| Compound | Symmetry | System | Functional | Remark | Result |
|---|---|---|---|---|---|
| WO(P2O7) | C2/m | interstitial Cu | r2SCAN+rVV10 with HSE06 band edges | further charges may be stable | unpaired electron number in the q = +2 state 1; unpaired electron number in the q = +1 state 0.00; unpaired electron number in the q = 0 state 1 |
| Ag2CdGeS4 | I-42m | (101) surface, ending in half a plane of Cd over S, from the bulk band edges | r2SCAN | - | valence band maximum below the vacuum level 5.66 eV |
| V3Cr3Ga2(01-12) | R32 | top layer VCr, then VCr and 2 Ga | r2SCAN | - | electron work function 4.26 eV |
| hexagonal FeInO3(10-10) | - | top layer FeO2, then In2O2, from the bulk band edges | r2SCAN+U | - | valence band maximum below the vacuum level 5.86 eV |
| MgCo6AsP3(011) | Amm2 | top layer a half-occupied layer of AsP, then Co | r2SCAN | - | electron work function 4.55 eV |
| ZnNi2O4 | I41/a | - | r2SCAN | - | net spin moment 0.29 μB/atom |
| α-aluminum oxide | - | fluorine substituting for oxygen neighboring zinc substituting for aluminum (FO–ZnAl) | r2SCAN | - | E_bind ((F(O)-Zn(Al))^{•} formed from F(O)^{•} + Zn(Al)^{×}, energy released on pairing) 0.37 eV; E_bind ((F(O)-Zn(Al))^{×} formed from F(O)^{•} + Zn(Al)′, energy released on pairing) 0.86 eV; E_bind ((F(O)-Zn(Al))′′ formed from F(O)′ + Zn(Al)′, energy released on pairing) 1.00 eV |
| Ba2Y(CO3)2F3 | Pbcn | nitrogen substituting for oxygen (NO), Wyckoff 8d, x = 0.2, y = 0.12, z = 0.86 | DD-RSH-CAM | - | transition level ε(+1/0) measured from the VBM 2.82 eV; transition level ε(+1/0) measured down from the CBM 7.31 eV; transition level ε(0/−1) measured from the VBM 5.15 eV; transition level ε(0/−1) measured down from the CBM 4.98 eV |
| Bi2O2(SO4) | C2/c | nitrogen substituting for oxygen (NO), 8f (0.09, 0.36, 0.78), growth conditions giving the lowest defect formation energy | r2SCAN with HSE06 band edges | further charges may be stable | energy of formation for net charge 0 with the electron chemical potential at the VBM 3.62 eV; energy of formation for net charge -1 with the electron chemical potential at the VBM 4.55 eV |
| K2ThSeS2 | C2/m | missing thorium atom (VTh) | r2SCAN+rVV10 with HSE06 band edges | further charges may be stable | unpaired electron number in the q = +4 state 0.00; unpaired electron number in the q = +2 state 0.00; unpaired electron number in the q = 0 state 0.00; unpaired electron number in the q = -3 state 1; unpaired electron number in the q = -4 state 0.00 |
| Cd4ZnTe5(11-20) | R3m | top layer Cd4ZnTe5, then Cd4ZnTe5 | r2SCAN+rVV10 | - | γ_surf 0.35 J/m^2 |
| Ba3Si4P6(011) | P21/m | top layer 2 Ba, then Si, from the bulk band edges | r2SCAN | - | valence band maximum below the vacuum level 3.55 eV |
| LiAu2F8 | C2/m | - | r2SCAN+rVV10 | - | layer exfoliation energy 30.8 meV/Å²; exfoliation energy E_exf 80 meV/atom; depth of the monolayer valence band maximum below the vacuum level 8.55 eV; monolayer electron affinity χ 8.33 eV |
| Ta4N5 | I4/m | dilute Pt solute | r2SCAN | it replaces N | dissolution enthalpy under solute-saturated conditions 3.42 eV; volume change of the host lattice 7.9 Å³ per solute atom |
| Ni2CuAl | P4/mmm | (100) surface, ending in NiAl over NiCu | r2SCAN | - | electron work function 4.59 eV |
| BaUTiO6(001) | P21/c | top layer O, then O and U, from the bulk band edges | r2SCAN | - | valence band maximum below the vacuum level 6.05 eV |
| MnAuSn | F-43m | neutral missing manganese atom (VMn), Mn-rich conditions | r2SCAN | - | energy of formation 1.28 eV |
| Ag2HgGeS4 | Pc | interstitial hydrogen atom (H(i)), growth conditions giving the lowest defect formation energy | r2SCAN with HSE06 band edges | - | energy of formation for net charge +1 with the electron chemical potential at the VBM 0.02 eV; energy of formation for net charge 0 with the electron chemical potential at the VBM 1.54 eV; energy of formation for net charge -1 with the electron chemical potential at the VBM 3.34 eV |
| CdSiP2 | I-42d | P vacancy, in the growth that favours it most | r2SCAN with HSE06 band edges | further charges may be stable | formation energy with the Fermi level at midgap 2.43 eV |
| Ba2InO3F | P4/nmm | Ba vacancy, site 2c at 0.25 0.25 0.38 | r2SCAN with HSE06 band edges | further charges may be stable | transition level ε(−1/−2) measured from the VBM 0.77 eV; transition level ε(−1/−2) measured down from the CBM 2.85 eV |
| CaGaO(BO3) | Ccc2 | (010) surface, ending in O over Ca | r2SCAN | - | γ_surf 0.43 J/m^2 |
| Sc3RhSi3 | Pnma | neutral missing scandium atom (VSc), Wyckoff 4c, x = 0.1, y = 0.25, z = 0.42, scandium-rich | r2SCAN | - | energy of formation 3.24 eV |
| RuxRh1−xAl (x = 0.5) | Pm-3m | randomly mixed alloy | r2SCAN | - | enthalpy of formation -0.99 eV atom⁻¹ |
| tungsten diselenide | P63/mmc | Pt(i) migration, bulk 2H, charge state 0 | HSE06 | - | energy barrier for migration within the (0 0 1) plane 1.14 eV |
| C28H16Cu2FeN12 | P-1 | O on N's site, site 2i at 0.2 0.79 0.02, in equilibrium with the phases into which the crystal would decompose | r2SCAN+rVV10 with HSE06 band edges | - | energy of formation for net charge +1 with the electron chemical potential at the VBM 0.52 eV; energy of formation for net charge 0 with the electron chemical potential at the VBM 2.24 eV; energy of formation for net charge -1 with the electron chemical potential at the VBM 5.68 eV |
| BaThBr$_{6}$ (barium thorium bromide) | Pmma, no. 51 | Th on the Ba site | r2SCAN+rVV10 with HSE06 band edges | further charges may be stable | unpaired electron number in the q = +2 state 0.00; unpaired electron number in the q = +1 state 1 |
| LuVxRh1−xO3 (x = 0.5) | Pnma | randomly mixed alloy | r2SCAN+U | - | enthalpy of formation -2.88 eV atom⁻¹ |
| Ba3Zn4Ge4(100) | Immm | top layer Ba3Zn4Ge4, then Ba3Zn4Ge4 | r2SCAN | - | electron work function 3.11 eV |
| lithium decahydro-closo-decaborate(0001) | P6422 | top layer 2 H, then Li, from the bulk band edges | r2SCAN | - | conduction band minimum below the vacuum level 1.68 eV |
| zinc-blende SiGe | - | phosphorus substituting for germanium neighboring an interstitial oxygen atom (P(Ge)–O(i)), alloy in an ordered configuration | HSE06 | - | total magnetic moment in charge state +1 0 Bohr magnetons; total magnetic moment in charge state -1 0 Bohr magnetons |
| BaMn3(PO4)3 | Imma | - | r2SCAN+U | - | saturation magnetization 0.67 T |
| MgCd3Te4(110) | P-43m | top layer Cd2Te2, then MgCdTe2, from the bulk band edges | HSE06 | - | conduction band minimum below the vacuum level 3.97 eV |